At the GGA-PBEsol level, ZnO (space group P63mc) (wurtzite structure, in compression along [0001], other stresses relaxed) shows a σ_true (compression positive) at compressive strain ε = 10% of 7.69 GPa, a σ_true (compression positive) at compressive strain ε = 10.5% of 7.50 GPa, a σ_true (compression positive) at compressive strain ε = 11% of 7.33 GPa and a σ_true (compression positive) at compressive strain ε = 12% of 6.48 GPa.
At the RPBE//rev-vdW-DF2 level, the dissociation of adsorbed CH3CH2OH into adsorbed CH2CH2OH and H on (CH3)3CN-precovered Mo(110) (2.9 (CH3)3CN per nm²) (slab area 1.75 × 10⁻¹⁴ cm² per cell) (remark: not checked against measurements) shows a ΔE of reaction with adsorbates at infinite separation of 0.35 eV.
At the r2SCAN+rVV10 level, a surface O atom (bonded to H and 3 Y; 0.6 Å below the adsorbate-free surface's top heavy atom) beside reacted HCOOH (split into CHO2 (on Y) and H (on O)) on hydroxylated (111)-oriented slab of bixbyite Y2O3 with 3.1 bridged OH groups per nm² (adsorbed at a surface density of 0.52 × 10¹⁴ per cm²) (remark: other products may be lower) shows a length of the O–H bond of 0.96 angstrom, a smallest bond length d(O–Y) of 2.35 angstrom and a longest O–Y bond length of 2.48 angstrom.
According to r2SCAN+rVV10, the removal of one surface atom as H2O(g) on initially bare monoclinic ZrO2(-111), after adsorbing 10.5 HBr per nm² (1.33 nm² cell) (remark: not checked against measurements; a rebuilt layer, which a real surface needn't reach; an upper bound) has a ΔE_removal at the most favorable site found, with any ligands drawn from the surface of 0.70 eV.